First-principles data

crystal; symmetry; case; functional; remark; result
sublimation Ir2(cod)2Cl2(s) → Ir2(cod)2Cl2(g); -; molecular solid, SG Pbca, 8 f.u./cell; rev-vdW-DF2; "this method missed its lab check on differences between like compounds; this functional's sublimation energies depend on the pseudopotentials"; "E_sub (no ZPE or thermal corrections) 136.7 kJ/mol; approximate solid-to-gas enthalpy change at 298 K (static energy change − 2RT) 131.8 kJ/mol; intermolecular cohesive energy (molecules fixed in their crystal conformation) 139.2 kJ/mol; molecular relaxation energy (gas-phase minimum minus isolated molecule at its crystal geometry) -2.5 kJ/mol"
reaction H2* + Cl* → HCl* + H* on Si-terminated NiSi2(111) precovered with 9.5 Cl per nm²; -; 1.15 nm² surface supercell; rev-vdW-DF2; "not checked against measurements; the surface itself rearranges"; reaction energy at infinite separation of the adsorbed species 0.01 eV
P21/c Hf₀.₅Zr₀.₅O₂ co-doped with 6.25% Al on the cation sublattice and 3.12% H on the anion sublattice; -; zero external stress, random alloy modelled by one Hf₁₅Zr₁₅Al₂O₆₂H₂ SQS; r2SCAN+rVV10; -; "effective number of nearest neighbors of Al 5.3; average bond length l_av of Al 1.934 angstrom; effective number of nearest neighbors of Hf 6.7; average bond length l_av of Hf 2.122 angstrom; effective number of nearest neighbors of Zr 6.6; average bond length l_av of Zr 2.131 angstrom"
amorphous Ga-Zn oxide (Ga:Zn = 1:2); -; "O atom (bonded to 1 Ga and 3 Zn; 3.63 Å from the defect) at an O vacancy (charge +2; the missing O was bonded to 1 Ga and 3 Zn; nearest metals Ga at 2.1 Å, Zn at 2.4 Å, Zn at 2.4 Å, Zn at 2.6 Å and Zn at 3.3 Å)"; LAK on r2SCAN geometries; "such values missed their lab check; a learned potential made the glass; includes a lasting rearrangement of the glass"; nuclear quadrupole coupling constant C_Q of ¹⁷O -2.70 MHz
clean rutile-TiO₂(110) slab; -; "N atom (in C6H18HfN3; bonded to 2 C and Hf) of reacted Hf(NMe2)4 (split into C6H18HfN3 (on O and Ti) and C2H6N (on Ti)), adsorbed at an areal density of 0.87/nm²"; r2SCAN+rVV10; other products may be lower; "bond distance R(N–C) 1.45 angstrom; bond distance R(N–Hf) 2.03 angstrom; height above the topmost non-hydrogen atom of the adsorbate-free surface 2.9 angstrom"
non-crystalline In-Zn oxide of metal composition In:Zn = 1:5; -; "O atom (bonded to 4 Zn; 3.62 Å from the defect) at interstitial H (charge -1; as a hydroxyl; nearest metals Zn at 2.4 Å, Zn at 2.4 Å, Zn at 2.7 Å, Zn at 2.7 Å and Zn at 3.0 Å)"; HSE06 on r2SCAN geometries; "such values missed their lab check; a learned potential made the glass; it may ionize in a larger cell; metals trap two of the electrons, and in HSE06 such forms are almost never as stable as charge +1; includes a lasting rearrangement of the glass"; nuclear quadrupole coupling constant C_Q of ¹⁷O -1.62 MHz
amorphous indium gallium zinc oxide with an atomic ratio of In:Ga:Zn = 3:2:1; -; "Zn atom (bonded to 4 O; 2.52 Å from the defect) at interstitial H (charge +1; as a hydroxyl; nearest metals Zn at 2.4 Å, Ga at 2.5 Å, Zn at 2.5 Å, In at 2.9 Å and In at 3.1 Å)"; HSE06 on r2SCAN geometries; "such values missed their lab check; a learned potential made the glass"; C_Q (e²qQ/h) of ⁶⁷Zn 14.4 MHz
o-hafnia; #29; O-site C neighboring Hf-site Si (CO–SiHf), charge -1, spin 1/2, on the O site with 4 Hf at a mean 2.18 Å, about C1 symmetry, nucleus: C with 1 Si at 1.86 Å and 3 Hf at 2.32 to 2.42 Å, part of the defect and with the most spin; DD-PBE0 on HSE06 geometries; "this charge is never the stable one; the electron may be partly the host's own"; "¹³C Fermi contact term a 55.0 MHz; dipolar part of the ¹³C hyperfine interaction, (A∥ − A_iso)/2 61.0 MHz; N↑ − N↓ in the atom's Voronoi cell 0.705 electrons"
HNMe2 adsorbed on bare monoclinic ZrO2(001); -; molecular adsorbate, areal density 0.93 nm⁻²; ωB97M-V//r2SCAN+rVV10; the surface is metastable, as it has a lower form; E_ad (negative values indicate attraction to the surface) -1.65 eV
α-cristobalite SiO2(101) with 4.9 single silanols per nm²; -; "band of the bend of CH bonded to two C (mixed with the skeletal bend at C bonded to two C and Si; the 7th highest in wavenumber of 8 such; one mode per cell) at the reacting site after the step O-H* + SiPh(OMe)3 → O-SiPh(OMe)2* + MeOH, 1.6 nm² cell"; PBEsol; "not checked against measurements; another conformer than in r2SCAN+rVV10; the product may have lower forms"; IR intensity per cell with the field normal to the surface 0.3 km/mol
wurtzite gallium nitride; #186; Ga-site Be neighboring a Ga vacancy (BeGa–VGa), charge -1, spin 3/2, about C1 symmetry, nucleus: Ga with 4 N at 1.93 to 1.97 Å, 1.93 Å from the atom with the most spin; HSE06; the isotropic part lacks core polarization; "⁶⁹Ga isotropic hyperfine coupling -38.1 MHz; axial hyperfine coupling constant b of ⁶⁹Ga (with A∥ = a + 2b) 1.26 MHz"
non-crystalline Ga-Zn oxide of metal composition Ga:Zn = 2:1; -; "Zn atom (neighbours O at 2.04, 2.06, 2.09, 2.16 and 2.19 Å; nearest metal Ga at 2.93 Å; 5.68 Å from the defect) at an O vacancy holding one H (charge 0; as H on metal; the missing O was bonded to 2 Ga and 1 Zn; nearest metals Ga at 1.8 Å, Ga at 2.0 Å, Zn at 2.4 Å, Ga at 3.6 Å and Ga at 3.6 Å)"; LAK on r2SCAN geometries; "not checked against measurements; a learned potential made the glass; it may ionize in a larger cell; the isotropic part lacks core polarization; this form is never the stable one in HSE06"; "⁶⁷Zn isotropic hyperfine parameter A_iso 35.9 MHz; principal ⁶⁷Zn hyperfine coupling constant of smallest magnitude 34.8 MHz; ⁶⁷Zn hyperfine coupling A_yy (intermediate-magnitude principal value) 35.3 MHz; ⁶⁷Zn hyperfine tensor eigenvalue of greatest magnitude 37.6 MHz"
amorphous In-Ga oxide (In:Ga = 1:1); -; "O atom (bonded to 1 In and 2 Ga; 3.71 Å from the defect) at an O vacancy with one H 3.7 Å away (charge -1; as H on metal; the missing O was bonded to 1 In and 2 Ga; the metals nearest to the vacant site are In at 1.5 Å, In at 2.0 Å, In at 2.4 Å, In at 3.3 Å and Ga at 3.3 Å)"; HSE06 on r2SCAN geometries; "such values missed their lab check; a learned potential made the glass; it may ionize in a larger cell; metals trap two of the electrons, and in HSE06 such forms are almost never as stable as charge +1"; nuclear quadrupole coupling constant C_Q of ¹⁷O 5.65 MHz
bare Ir(111); -; band of the umbrella of CH3 bonded to C (2 modes per cell) at the reacting site before the step ZnEt* → Zn* + Et* (earlier: ZnEt2 dissociates at its bond to Et), 1.0 nm² cell; r2SCAN+rVV10; "such values missed their lab check in r2SCAN+rVV10; noisy force constants"; "harmonic vibrational frequency of the band's lowest mode 1369 cm⁻¹; ω_harm (highest mode of the band) 1389 cm⁻¹"
parallel-plate capacitor of wurtzite-type AlN(0001) with both Pt(111) plates grounded; -; 8 cation planes thick, fcc Pt strained to fit the film, abrupt single-domain model, with 1/3 N added for each outermost cation at its top interface, at the top electrode; PBEsol with a finer k-mesh on r2SCAN+rVV10 geometries; "the same calculation in r2SCAN+rVV10 missed its lab check; an electrode reconstructed; includes any change in the interface's bonding"; ferroelectric modulation of the electron barrier height (polarisation away from minus towards the electrode) -0.42 eV
a bilayer of α-In2Se3-type In2Te3 (fourfold side up) on α-In2Se3-type In2Te3 (fourfold side down) sliding from AbBcA BcAaB to AbBcA CaBbC stacking; -; sites lettered from the bottom, anions in capitals; LDA; "not checked against measurements; a layer's own planes slip at some shifts, so it may keep its form only by symmetry; the LDA lacks long-range dispersion"; interlayer binding energy (in AbBcA BcAaB stacking) 16.17 meV/Å²
amorphous indium gallium zinc oxide with an atomic ratio of In:Ga:Zn = 2:1:1; -; "O atom (neighbours Ga at 1.96 Å (which has 5 O), Zn at 1.98 Å (4 O), Zn at 2.13 Å (5 O), In at 2.14 Å (6 O); 2.62 Å from the defect) at interstitial H (charge -1; as H on metal; nearest metals Ga at 1.6 Å, In at 2.6 Å, Ga at 2.7 Å, Zn at 2.7 Å and Ga at 2.8 Å)"; LAK on r2SCAN geometries; "such values missed their lab check; a learned potential made the glass; usually not the lowest form at this charge"; "nuclear quadrupole coupling constant C_Q of ¹⁷O 2.49 MHz; quadrupolar asymmetry parameter η_Q 0.54"
rutile SnO₂(110) fluorinated to 4.7 bridging and 4.7 terminal F atoms nm⁻²; -; "O atom (in Cl2MoO2; bonded to Mo) of reacted MoO2Cl2 (turned into Cl2FMoO2 (with F from the slab, on F and Sn)), adsorbed at an areal density of 0.78/nm²"; PBEsol ΔSCF on r2SCAN+rVV10 geometries; "its lab check passed, but had no case like this; other products may be lower"; "O 1s BE (vs. E_vac of the adsorbate-free surface, one-point calibration to experiment) 537.89 eV; ΔE_B(O 1s) relative to the substrate line -0.63 eV"
β-phase Si₃N₄(0001) with surface group densities of 6.0 nm⁻² (NH₂) and 6.0 nm⁻² (NH); -; reaction N-H* + RuCp2 → N-Ru(C5H5)* + CpH (first ligand exchange), surface cell area 1.50 nm²; r2SCAN+rVV10; "this method missed its lab check on barriers; the path ends above the lowest product, and the step's own rise may be far lower"; E_a,overall incl. desorption (largest energy increase from any state to a later one) 3.30 eV
cubic indium arsenide; #216; In-site La (LaIn), defect conc. 1E20/cm³, charge 0; HSE06 (partly with r2SCAN force constants) + T-matrix and Boltzmann transport; "the same calculation in r2SCAN missed its lab check; from a small supercell, whose images affect the defect strongly"; "phononic thermal conductivity k_ph at 200 K 15.7 W m⁻¹ K⁻¹; phononic thermal conductivity k_ph at 400 K 8.95 W m⁻¹ K⁻¹; phononic thermal conductivity k_ph at 600 K 6.31 W m⁻¹ K⁻¹"
cubic boron arsenide; #216; As-site C neighboring B-site Si (CAs–SiB), C3v-symmetric defect, net charge 0; RPBE at r2SCAN's lattice; -; "average C–B bond length (3 bonds of the defect C, 64-site supercell, single k-point) 1.709 angstrom; Si–C bond length at the defect (64-site supercell, single k-point) 1.910 angstrom"
adsorbed CH₃CHOH on Ru(0001) bearing 2.9 preadsorbed trimethylenemethane (tmm) units per nm²; -; 1.02 nm² cell, tmm: trimethylenemethane; rev-vdW-DF2; -; "sum of net atomic Bader charges over the adsorbate -0.31 e; Δφ on adsorption -0.15 eV; upper end of the adsorbate's harmonic vibrational spectrum 3467 cm⁻¹"
pristine Si(001)(2×1); -; "band of the symmetric Si-Cl stretch of Cl bonded to Si (mixed with the motion of the slab's own bonds; Si-Si stretch of Si bonded to three Cl and Si; the lower in wavenumber of 2 such; one mode per cell) at the reacting site after the step SiHCl3(g) → SiCl3* + H* (at the two atoms of one dimer (bare Si and bare Si)), 2.4 nm² supercell"; r2SCAN+rVV10; the product may have lower forms; "average interatomic distance in the bonds that stretch 2.049 angstrom; longitudinal Cartesian force constant between the bonded atoms 14.4 eV/Å²"
4H-silicon carbide; -; Si-site Mg neighboring C-site N (MgSi–NC), polytype 4H, defect charge +1, total spin 1, occupying hexagonal carbon and quasicubic silicon lattice sites, point group close to Cs; DD-PBE0 on HSE06 geometries; -; "spin population summed over all C atoms 1.81 electrons; spin population summed over all Mg atoms 0.10 electrons; spin population summed over all N atoms 0.01 electrons; spin population summed over all Si atoms 0.09 electrons"
fluorinated wurtzite ZnO(10-10) (F coverage 11.9 nm⁻²); -; "C atom (in C2H6In; bonded to 3 H and In; C-In 2.13 Å) of reacted InMe3 (split into C2H6In (on F and O) and CH3 (on Zn)), adsorbed at an areal density of 0.75/nm²"; r2SCAN ΔSCF on r2SCAN+rVV10 geometries; "not checked against measurements; the surface is metastable, as it has a lower form; other products may be lower"; "ΔBE(C 1s) vs. C bonded to 3 H and In in InMe3(g) 0.56 eV; C 1s ΔE_i, initial-state part, relative to C bonded to 3 H and In in gaseous TMIn 1.61 eV; screening contribution to the C 1s binding-energy shift relative to C bonded to 3 H and In in trimethylindium vapour -1.05 eV"
clean Al(111); -; "surface Al atom (bonded to 4 Al, and to 2 N of the adsorbate; 0.5 Å above the adsorbate-free surface's top heavy atom) beside the adsorbed product of the step N2H4 → NH2* + NH2* (N2H4 dissociates at its N-N bond), adsorbed at an areal density of 0.91/nm²"; RPBE ΔSCF on r2SCAN+rVV10 geometries; "its lab check passed, but had no case like this; the product may have lower forms"; "Al 2p3/2 BE (vs. E_F, one-point calibration to experiment) 73.47 eV; ΔE_B(Al 2p3/2) relative to the substrate line 0.83 eV"
Nb2N; P-31m; Rh migration by the vacancy mechanism, on Nb's site, paired with a vacancy of Nb; r²SCAN; this method missed its lab check; Q at fixed vacancy concentration 2.50 eV
gas-phase HBr activation by Ru(CH₂CHCHCH₂)(CO)₂ through oxidative addition to yield RuH(CH₂CHCHCH₂)Br(CO)₂; -; -; PW6B95-D3(BJ)//ωB97X-D3(BJ); "the same calculation in ωB97M-V missed its lab check on transition metals' reaction enthalpies; a species has a lower, rearranged form"; enthalpy change of the reaction at 298 K -113.4 kJ/mol
amorphous TiSi₂O₆ network; -; one Ar atom, at one cell's bottleneck, in a ring of 3 Ti, 4 Si and 7 O atoms, centred 2.19 Å from the nearest atom of the undisturbed glass, closest contact Ar to O 2.59 Å; r2SCAN on r2SCAN+rVV10 geometries; "not checked against measurements; a learned potential made the glass; counted from a lower form of the glass"; diffusion barrier (highest point on the lowest-barrier path through the glass, relative to the lowest-energy site) 1.50 eV
a free-standing (001) film of 6 cation layers cut from polar orthorhombic (Pca21) Hf0.5Zr0.5O2; -; polar axis c, Hf and Zr in alternate planes, with 1 × (OH⁻ added on the positive face and H⁺ added on the negative face) per 26 Å² cell; HSE06 on r2SCAN+rVV10 geometries; "not checked against measurements; rough, as the bare film leaves this phase"; reaction energy relative to the bare film per pair of charges added to the surfaces, with uptake of H₂O (negative if favorable) -0.327 eV
RuSi; Pm-3m; Co on Si's site; RPBE on r2SCAN geometries; "not checked against measurements; a structure wasn't relaxed in its final electronic state; may not be converged with the cell's size"; Co impurity formation energy, referenced to bulk Co and bulk Si 1.16 eV
low-density amorphous structure of InGaZnO₄ at 5.53 grams per cubic centimetre; -; "O atom (neighbours Ga at 1.90 Å (which has 4 O), Zn at 1.96 Å (5 O), In at 2.07 Å (4 O); 2.66 Å from the defect) at an O vacancy (charge 0; the missing O was bonded to 4 In; nearest metals In at 2.0 Å, In at 2.1 Å, In at 2.5 Å, In at 2.5 Å and Ga at 3.5 Å), broadening of 1 eV, energy axis shifted so the ZnO peak matches experiment"; LAK with a full core hole on r2SCAN geometries; "such values missed their lab check; a learned potential made the glass"; "leading-edge position of the O K-edge XAS at σ_abs = 0.25 Mb 531.38 eV; center of gravity of the O K-edge absorption from 528 to 548 eV 538.30 eV; energy of the 1st of 3 peaks in the oxygen K-edge X-ray absorption spectrum 534.6 eV; hν at the 2nd of 3 O K-edge absorption maxima 537.2 eV; O K-edge absorption peak energy (3rd of 3 peaks) 546.1 eV"